CaNi2P4 (space group #139) | hybrid DFT (HSE06) | N(E) within ~0.2 eV of E_F: 0.151 states/eV per atom